{"compound": "orthorhombic RuPdZnGa", "space_group": "Pmmm", "method": "DFT (r2SCAN)", "n(Ga 4s) per atom summed over filled states": 1.1, "barycentre of the filled part of the Ga 4s band referenced to the Fermi energy [eV]": -7.26, "n(Ga 4p) per atom summed over filled states": 2.3, "barycentre of the filled part of the Ga 4p band referenced to the Fermi energy [eV]": -3.94}
{"compound": "cubic LaZn13", "space_group": "Fm-3c", "method": "DFT (r2SCAN)", "rigidity modulus [GPa]": 49.3, "modulus of elasticity [GPa]": 126, "transverse contraction ratio": 0.28, "mass density [g/cm³]": 7.51, "K [GPa]": 93.6, "universal anisotropy index A^U": 0.04}